At the r2SCAN meta-GGA level, CuNi14CoTh16N32 in I4/m shows a formation energy of -1.06 eV per atom.